Calculations on a Ga atom (neighbours O at 1.84, 1.86 and 1.86 Å; H at 1.66 Å; nearest metal Zn at 2.73 Å; 1.66 Å from the defect) at an O vacancy holding one H (charge +1; as H on metal; the missing O was bonded to 3 Ga; nearest metals Ga at 1.8 Å, Ga at 1.9 Å, Ga at 2.9 Å, Ga at 3.5 Å and Zn at 3.5 Å) in amorphous Ga-Zn-O with Ga:Zn = 2:1 with LAK ΔSCF on r²SCAN geometries (remark: not checked against measurements; a learned potential made the glass; without the cell's charged background, about 0.2 eV higher per unit of positive charge) yield a core-level Ga 2p binding-energy shift (relative to its element's mean in the defect-free film) of 0.26 eV.
Calculations on a Ga atom (neighbours O at 1.80, 1.82, 1.82 and 1.88 Å; nearest metal Ga at 2.89 Å; 2.51 Å from the defect) at interstitial H (charge +1; as a hydroxyl; nearest metals Ga at 2.5 Å, Ga at 2.5 Å, Ga at 2.8 Å, Ga at 2.9 Å and Ga at 3.2 Å) in amorphous Ga2O3 (a-Ga2O3) with HSE06 ΔSCF on r²SCAN geometries (remark: not checked against measurements; a learned potential made the glass; includes a lasting rearrangement of the glass; without the cell's charged background, about 0.2 eV higher per unit of positive charge) yield a core-level Ga 2p binding-energy shift (relative to its element's mean in the defect-free film) of 0.51 eV.
With LAK ΔSCF on r²SCAN geometries, we obtain for a Ga atom (with a share of the trapped electrons; neighbours O at 1.90, 1.95 and 2.04 Å; nearest metal In at 2.66 Å; 2.61 Å from the defect) at interstitial H (charge -1; as a hydroxyl; nearest metals Ga at 2.4 Å, Ga at 2.6 Å, Ga at 2.7 Å, Ga at 2.7 Å and Ga at 2.8 Å) in amorphous In-Ga-O with In:Ga = 1:5 (remark: not checked against measurements; a learned potential made the glass; metals trap two of the electrons, and in HSE06 such forms are almost never as stable as charge +1; without the cell's charged background, about 0.2 eV higher per unit of positive charge) a core-level Ga 2p binding-energy shift (relative to its element's mean in the defect-free film) of -0.12 eV.
Calculations on a Ga atom (with a share of the trapped electrons; neighbours O at 1.93, 2.03, 2.03 and 2.07 Å; nearest metal Ga at 2.60 Å; 1.21 Å from the defect) at an O vacancy with one H 3.7 Å away (charge -1; as H on metal; the missing O was bonded to 1 In, 1 Ga and 2 Zn; the metals nearest to the vacant site are Ga at 1.2 Å, Ga at 1.7 Å, Ga at 2.8 Å, Zn at 3.0 Å and In at 3.3 Å) in amorphous InGaZnO4 (cooled at 3 K/ps) with r²SCAN ΔSCF (remark: not checked against measurements; a learned potential made the glass; it may ionize in a larger cell; metals trap two of the electrons, and in HSE06 such forms are almost never as stable as charge +1; without the cell's charged background, about 0.2 eV higher per unit of positive charge) yield a core-level Ga 2p binding-energy shift (relative to its element's mean in the defect-free film) of -0.46 eV.
Calculations on a Ga atom (with a share of the trapped electrons; neighbours O at 1.95, 1.97, 2.09 and 2.24 Å; nearest metal Zn at 2.34 Å; 3.68 Å from the defect) at interstitial H (charge -1; as a hydroxyl; nearest metals Zn at 2.5 Å, Ga at 2.5 Å, Zn at 2.6 Å, Ga at 2.8 Å and Ga at 3.0 Å) in amorphous Ga-Zn oxide (Ga:Zn = 5:1) with LAK ΔSCF on r²SCAN geometries (remark: not checked against measurements; a learned potential made the glass; metals trap two of the electrons; without the cell's charged background, about 0.2 eV higher per unit of positive charge) yield a core-level Ga 2p binding-energy shift (relative to its element's mean in the defect-free film) of -1.10 eV.
With HSE06 ΔSCF on r²SCAN geometries, we obtain for a Ga atom (with a share of the trapped electrons; neighbours O at 1.90, 1.92 and 1.98 Å; nearest metal In at 2.69 Å; 2.34 Å from the defect) at interstitial H (charge -1; as a hydroxyl; nearest metals Ga at 2.3 Å, In at 2.5 Å, Ga at 2.5 Å, In at 2.6 Å and In at 2.9 Å) in amorphous multicomponent oxide with In, Ga and Zn cations in a mole ratio of 3:2:1 (remark: not checked against measurements; a learned potential made the glass; metals trap two of the electrons, and in HSE06 such forms are almost never as stable as charge +1; includes a lasting rearrangement of the glass; without the cell's charged background, about 0.2 eV higher per unit of positive charge) a core-level Ga 2p binding-energy shift (relative to its element's mean in the defect-free film) of -0.44 eV.